Calculated properties

Within r²SCAN+rVV10, an unsupported 8-cation-layer HfO2 (-101) slab cleaved from the monoclinic P21/c phase (O → 2 F substitution, 3 per 35 Å² on each side) (remark: not checked against measurements) is found to have a mean bond length in cation layer 1 (counted from the surface, mean of both faces) of 2.031 Å, a mean bond length in cation layer 2 (counted from the surface, mean of both faces) of 2.136 Å, a mean bond length in cation layer 3 (counted from the surface, mean of both faces) of 2.124 Å and a mean bond length in cation layer 4 (counted from the surface, mean of both faces) of 2.125 Å.

Within r²SCAN+rVV10, a substrate-free ZrO2 film with a thickness of 8 cation layers, cut parallel to the (101) plane of the polar Pca21 crystal (polar axis [001], (1×2) surface cell of 74 Å² with 3 × (F⁻ adsorbed on the P+ surface, F substituted for O on the P− surface)) (remark: not checked against measurements) is found to have a mean bond length in cation layer 1 (counted from the polarization's positive face) of 2.073 Å, a mean bond length in cation layer 2 (counted from the polarization's positive face) of 2.169 Å, a mean bond length in cation layer 3 (counted from the polarization's positive face) of 2.153 Å, a mean bond length in cation layer 4 (counted from the polarization's positive face) of 2.159 Å, a mean bond length in cation layer 5 (counted from the polarization's positive face) of 2.148 Å and a mean bond length in cation layer 6 (counted from the polarization's positive face) of 2.146 Å.

Within r²SCAN+rVV10, a substrate-free Hf0.5Zr0.5O2 film with a thickness of 4 cation layers, cut parallel to the (010) plane of the polar Pca21 crystal (polar c axis, layer-by-layer Hf/Zr ordering, 2 adsorbed H2O per face per 27 Å² surface unit cell) (remark: not checked against measurements) is found to have a mean bond length in cation layer 1 (counted from the surface, mean of both faces) of 2.132 Å and a mean bond length in cation layer 2 (counted from the surface, mean of both faces) of 2.142 Å.